Calculated properties

Within TASK, an As vacancy with extra H near the As-terminated GaAs(001)/Al2O3 interface (interface 1 (Al2O3 on the upper As-terminated GaAs(001) face), 0.7 Å into the GaAs) (remark: one site in one model; shallow levels aren't counted; a stable charge may be missing; its depth differs with its charge) is found to have a most stable defect charge state with the Fermi energy at the valence-band maximum of GaAs of 0.00 e and a stable charge state at the CBM of GaAs of -1 e.